one In atom on free-standing monolayer 1H-MoS2 with one S vacancy in the upper face, at 2% biaxial tension by r2SCAN+rVV10 (remark: this method missed its lab check; the top is a crossing of two electronic states) => energy at the penetration transition state, referenced to the free atom 2.87 eV, formation energy of the pass-through transition state, referenced to bulk In 5.51 eV, energy difference between the penetration transition state and an adatom on the pristine sheet, positive if the transition state is higher 4.59 eV
one Se atom on suspended graphene with a hexavacancy whose 6 rim carbons are each passivated by one H by HSE06-D3(BJ) on r2SCAN+rVV10 geometries (remark: r2SCAN+rVV10 missed the one such barrier measured; partly strain, at r2SCAN+rVV10's lattice constant) => E_TS for permeation (relative to the free atom) 0.50 eV
isolated B atom on free-standing 1L h-BN with a hexagonal six-atom pore whose 6 rim atoms are each bonded to one H by r2SCAN+rVV10 (remark: not checked against measurements; roughly relaxed, and needn't be a minimum or a saddle) => energy relative to the isolated atom, pinned at the widest channel's narrowest point 0.08 eV
one Br atom on free-standing graphene with a four-atom hole (one C and its three neighbours) whose 6 rim atoms each carry one H by HSE06-D3(BJ) on r2SCAN+rVV10 geometries (remark: r2SCAN+rVV10 missed the one such barrier measured; partly strain, at r2SCAN+rVV10's lattice constant) => E_TS for permeation (relative to the free atom) 0.85 eV, transition-state energy for passing through the sheet, relative to ½ Br2 2.00 eV, transmission transition-state energy referenced to the adsorbed atom on the undefected layer 1.43 eV
one Y atom on free-standing nanoporous graphene with a F-terminated one-ring pore (6 C atoms removed, 6 rim atoms each bonded to one F) by HSE06+rVV10 on r2SCAN+rVV10 geometries (remark: the same calculation in r2SCAN+rVV10 missed its lab check) => energy at the penetration transition state, referenced to the free atom -1.79 eV, energy difference between the penetration transition state and an adatom on the pristine sheet, positive if the transition state is higher -0.10 eV
one F atom on free-standing graphene with a 21.8° tilt boundary of pentagons and heptagons by HSE06-D3(BJ) on r2SCAN+rVV10 geometries (remark: r2SCAN+rVV10 missed the one such barrier measured; bonds of the sheet break open; partly strain, at r2SCAN+rVV10's lattice constant) => E_TS for permeation (relative to the free atom) 3.39 eV, transition-state energy for passing through the sheet, relative to ½ F2 4.14 eV, transmission transition-state energy referenced to the adsorbed atom on the undefected layer 4.63 eV
one V atom on a substrate-free 1T-HfSe2 single layer with an isolated Se vacancy in the upper atomic plane of Se by rev-vdW-DF2 on r2SCAN+rVV10 geometries (remark: the same calculation in r2SCAN+rVV10 missed its lab check; may not be converged) => energy at the penetration transition state, referenced to the free atom -2.07 eV, energy difference between the penetration transition state and an adatom on the pristine sheet, positive if the transition state is higher 1.52 eV
one F atom on a free-standing trigonal-prismatic (1H) MoS2 monolayer with one missing S in each face at the closest possible spacing by r2SCAN+rVV10 (remark: r2SCAN+rVV10 missed the one such barrier measured; bonds of the sheet break open) => E_TS for permeation (relative to the free atom) -2.56 eV, transition-state energy for passing through the sheet, relative to ½ F2 -1.72 eV, transmission transition-state energy referenced to the adsorbed atom on the undefected layer -1.18 eV